Crystal  Space group  System  Functional  Remark  Result
β-N4Si3  -  C_Si–C_Si, charge +1, spin 1/2, about Cs symmetry, nucleus: N with 3 Si at 1.73 to 1.74 Å, 2.79 Å from the atom with the most spin, mean of 2 alike  DD-PBE0 on HSE06 geometries  -  isotropic ¹⁴N hfcc 4.35 MHz; nitrogen-14 anisotropic hyperfine parameter (A∥ − a)/2 2.72 MHz; quadrupolar coupling constant CQ for nitrogen-14 -2.04 MHz; integrated spin magnetization in the atom's Voronoi volume 0.045 electrons
NTi  Fm-3m  Pt_Ti, chemical potentials bounded by the elemental phases or spontaneous vacancy formation, competing compounds not considered  r²SCAN  not checked against measurements  E_sol(Pt), Ti-rich, μ_Pt = E_bulk(Pt) 6.61 eV; E_sol(Pt), N-rich, μ_Pt = E_bulk(Pt) 4.40 eV
CNTi2  I41/amd  Si_C, chemically ordered alloy  optB86b-vdW on r²SCAN geometries  not checked against measurements  solution energy of Si relative to bulk Si and diamond 4.33 eV
Co  P63/mmc  cleavage along a (0001) plane doped with Re at Co sites, 4.78 Re atoms/nm² (1 per 4 primitive surface cells), charge-neutral supercell, cleaved between atomic layers 1.98 Å apart  PBEsol  -  unrelaxed separation energy at an opening displacement of 2.2 Å 5.037 J/m²; ideal work of separation (rigid, fully separated) 5.396 J/m²